Simulation summary

r²SCAN+rVV10 run on ferroelectric Pca2_1 Hf₀.₅Zr₀.₅O₂(001) film sandwiched between Ti-terminated TiN(111) electrodes under short-circuit conditions, 8 cation planes thick, ordered alloy, rock-salt TiN strained to fit the film, abrupt single-domain model, polarization counted from cubic fluorite, with Ta in place of all the outermost cations and 1/2 O added for each outermost cation at its top interface, polarized toward the top interface, at the interface that the polarization points away from (remark: not checked against measurements) finished: d(outermost film cations–first electrode plane) = 2.79 Å, buckling Δz of the first electrode plane = 0.16 Å, σ_Bader (electrode half next to the interface) = 6.17 e/nm², average Bader charge of the film's outermost O atoms = -1.40 e, maximum height of the film's O atoms above its outermost cation plane = 1.69 Å